DD-RSH-CAM predicts that germanium-site vanadium in α-GeSe (Pnma, No. 62) has a r_min(V–Se), charge state q = 0 of 2.60 Å and a displacement of V from the lattice site in charge state 0 of 0.75 Å.